Simulation summary

crystal  system  method  average P–P bond length over 3 bonds to the defect P in a 64-site supercell with one k-point [Å]
zinc blende indium phosphide  Se dopant on a P site paired with a P antisite on the In site (SeP–PIn), C3v-symmetric defect, net charge +1  PBEsol at r2SCAN's lattice  2.282